DFT results

formula, space group, case, theory, remark, result
Na3AuO, "Pm-3m, no. 221", -, BEEF-vdW, -, theoretical minimum direct band gap 1.068 eV
LaBrI2, Cmcm, +1.5% biaxial strain in the (010) plane, HSE06+D3, -, theoretical minimum direct band gap 3.554 eV; strain energy Es 3.307 meV atom⁻¹; mean biaxial stress (tension positive) 0.925 GPa
Be2Mg2Se3Te, "R3m, no. 160", +2% uniaxial strain parallel to [1-100], DD-RSH-CAM, -, theoretical minimum direct band gap 2.583 eV
BeHgZn2S4, I-42m, -, B3LYP+SOC, -, theoretical minimum direct band gap 2.957 eV
KInO2, "R3m, no. 160", at the lattice parameters of KScO2, PBEsol, -, theoretical minimum direct band gap 2.606 eV
Sn5S2Se2Te, "R3m, no. 160", +2.4% biaxial strain parallel to (10-10), HSE06, "doubtful: the cells may differ in a second way, such as a distortion that only some of them made, so their differences needn't come from the stated change", theoretical minimum direct band gap 0.332 eV; strain energy Es 5.075 meV atom⁻¹
In3AlP3As, "Amm2, no. 38", -, HSE06, -, theoretical minimum direct band gap 1.680 eV
Al4P3Sb, Amm2, -, HSE06, -, theoretical minimum direct band gap 1.130 eV
Sr3SiO5, "P-43m, no. 215", at the lattice parameters of Ba3SiO5, r2SCAN, -, theoretical minimum direct band gap 3.147 eV
KNa4CuO2Se, "P4/mmm, no. 123", +3% uniaxial strain parallel to [001], HSE06, -, theoretical minimum direct band gap 2.770 eV
BaMgS2O8, "R-3, no. 148", -1.2% biaxial strain parallel to (10-10), HSE06, -, theoretical minimum direct band gap 8.299 eV
Hg2Zn3S5, R3m, -, r2SCAN, -, theoretical minimum direct band gap 0.950 eV
MgGa4P4S, "R3m, no. 160", -, HSE06, -, theoretical minimum direct band gap 2.127 eV; direction-averaged hole mass mh (harmonic mean) 0.304 m0
HgZn3STe3, "Amm2, no. 38", -, HSE06, -, theoretical minimum direct band gap 0.966 eV; direction-averaged hole mass mh (harmonic mean) 0.212 m0
SrZn2F6, "P-31m, no. 162", "uniaxial [1-100] strain of +2%, laterally clamped", HSE06, -, theoretical minimum direct band gap 7.272 eV
LaY3Pd4O10, "Pm, no. 6", -, PBE0, -, theoretical minimum direct band gap 3.794 eV